Computed values

At the hybrid DFT (HSE06) level, K4Cs2I5Br [Amm2] (+5.4% shear strain between [001] and [010]) shows a calculated VBM–CBM gap of 4.75 eV.
According to DFT (PBEsol), nickel germanide (NiGe) [P213] (+2% uniaxial strain along [111], other dimensions held) (remark: doubtful: the average over energy may be far from the value at the Fermi level itself, and can even change the other way) has a mean density of states in a window of roughly ±0.2 eV centred on EF of 0.425 states/eV per atom.
At the r2SCAN+D3(BJ) level, TaKI6 [C2/m] shows a ΔHf of -1.06 eV atom⁻¹.
At the DFT (PBEsol) level, VZr2Sb [P4/mmm] shows a ΔHf of -0.30 eV atom⁻¹.
According to hybrid DFT (HSE06), CdInSbS [R3m] (remark: doubtful: it includes the strain energy of another functional's geometry) has a ΔHf of -0.42 eV atom⁻¹.
According to r2SCAN-L, AgMg2BaSi [I4mm] has a calculated VBM–CBM gap of 0.00 eV.
At the AM05 level, Ca2BO3F [R-3c] (remark: without LO-TO splitting) shows a highest Γ-point phonon frequency of 1228 cm-1.
According to DFT (PBEsol), AlIn2Sb3 [Fmmm] has a volume of 26.1 Å³ per atom.
At the DFT (LDA) level, carbon diselenide (CSe2) [P42/mnm] (at 4 GPa) shows a single-crystal elastic constant C11 of 27.34 GPa, a single-crystal elastic constant C12 of 35.80 GPa, a single-crystal elastic constant C13 of 25.44 GPa, a single-crystal elastic constant C33 of 41.52 GPa and a single-crystal elastic constant C44 of 10.90 GPa.
According to rev-vdW-DF2, Sn2S3Se [P3m1] (+1% biaxial strain in the (0001) plane) has a calculated direct band gap of 0.941 eV.
According to MACE-MPA-0 (machine-learned potential), Cu7Nb [Fm-3m] has a longitudinal sound velocity vl (polycrystalline) of 4.778 km s⁻¹, a transverse acoustic velocity vT in polycrystalline form of 2.265 km s⁻¹ and a Debye temperature from elastic constants of 321.9 K.
At the DD-RSH-CAM level, B2Br3I3 [P-6] (at 3 GPa) shows a calculated VBM–CBM gap of 4.00 eV.
According to PBEsol+DMFT, Al4CuCo2 [R-3m] has a calculated VBM–CBM gap of 0.00 eV.
At the DFT (r2SCAN) level, VTa3C3Si [R3m] (on the lattice of ZrTa3C3Si) shows a mean density of states in a window of roughly ±0.2 eV centred on EF of 0.573 states/eV per atom.
At the DFT (PBEsol) level, VCd3 [Pm-3m] shows an incompressibility of 63 GPa.
According to DFT (r2SCAN), Co4Ni2Pd3 [Immm] has a mean density of states in a window of roughly ±0.2 eV centred on EF of 0.676 states/eV per atom, a spin polarisation near the Fermi level of -60.60 % and a max. atomic spin moment ms of 2.088 μ_B.
According to hybrid DFT (HSE06), Ga4CdO7 [C2/c] has a calculated direct band gap of 3.771 eV.
At the PET-OMAD-S (machine-learned potential) level, AlIn3P2Sb2 [Amm2] (remark: without LO-TO splitting) shows a highest Γ-point phonon frequency of 357 cm-1.
At the r2SCAN+D3(BJ) level, C4H4GaI3N2 [P-1] shows a calculated direct band gap of 2.542 eV.
At the DFT (LDA) level, CdNaBr3 [R-3] (remark: doubtful) shows a hole eff. mass (directional harmonic avg.) of 1.319 m_e.
At the PET-OMAD-S (machine-learned potential) level, InCu3Sb2 [Cmcm] shows a frequency of the lowest Γ-point optical mode (negative values denote imaginary frequencies) of 69.79 cm-1.
At the M06-SX level, AlGa2As2Sb [P3m1] shows a calculated direct band gap of 0.430 eV.
At the HSE06+D3 level, N [C2221] (at 1 GPa) shows a volume of 18.2 Å³ per atom.
At the MEAM (force field) level, CuPt5 [P-62m] shows a G_Hill of 64.05 GPa, a polycrystalline Young's modulus (Hill) of 177.2 GPa, a ΔE (vs. Cmmm phase) of 21.19 meV/atom, a ν (Hill average) of 0.383, a longitudinal sound velocity vl (polycrystalline) of 4.148 km s⁻¹ and a transverse acoustic velocity vT in polycrystalline form of 1.807 km s⁻¹.